Simulation summary

| Crystal | Symmetry | System | Method | Result |
|---|---|---|---|---|
| MgCdTe2 | P3m1 | (11-20) surface, 4.6 Å film | CHGNet 0.3.0 (machine-learned potential) | surface energy γ 0.1 J m⁻² |
| Cd2SnSe2Te(11-20) slab | P3m1, #156 | 6.3 Å film | DFT (PBE) | WF 4.6 eV |